{"formula": "CCl4 (carbon tet)", "sg": "P2_1/c", "xc": "r²SCAN+rVV10", "bulk modulus B0 [GPa]": 9}
{"formula": "ScPdAu6", "sg": "C2/m", "xc": "r²SCAN", "bulk modulus B0 [GPa]": 148}
{"formula": "C7H14INaO6", "sg": "C2221", "xc": "r²SCAN+rVV10", "bulk modulus B0 [GPa]": 13}
{"formula": "Y2Cu2Ag", "sg": "P4/mbm", "xc": "r²SCAN", "bulk modulus B0 [GPa]": 76}
{"formula": "TbCoGa5", "sg": "P4/mmm", "xc": "r²SCAN", "bulk modulus B0 [GPa]": 98}
{"formula": "Mg2InGa6", "sg": "Immm", "xc": "r²SCAN", "bulk modulus B0 [GPa]": 55}
{"formula": "BaLaIn", "sg": "P4/nmm", "xc": "r²SCAN", "bulk modulus B0 [GPa]": 22}
{"formula": "La6GeSb5", "sg": "C2/m", "xc": "r²SCAN+rVV10", "bulk modulus B0 [GPa]": 57}
{"formula": "mikasaite (iron(III) sulphate)", "xc": "r²SCAN+U", "bulk modulus B0 [GPa]": 52}
{"formula": "Sr3Zn2Ge4", "sg": "C2/m", "xc": "r²SCAN", "bulk modulus B0 [GPa]": 52}
{"formula": "C5NCl5", "sg": "Pc", "xc": "r²SCAN+rVV10", "bulk modulus B0 [GPa]": 13}
{"formula": "MgCo2P2", "sg": "I4/mmm", "xc": "r²SCAN", "bulk modulus B0 [GPa]": 155}
{"formula": "Ti3CS", "sg": "Cmcm", "xc": "r²SCAN", "bulk modulus B0 [GPa]": 174}
{"formula": "RuOF3", "sg": "P2_12_12_1", "xc": "r²SCAN", "bulk modulus B0 [GPa]": 38}
{"formula": "MgAu8Al2", "sg": "C2/m", "xc": "r²SCAN", "bulk modulus B0 [GPa]": 128}
{"formula": "Cu8Zn", "sg": "I4/mmm", "xc": "r²SCAN", "bulk modulus B0 [GPa]": 157}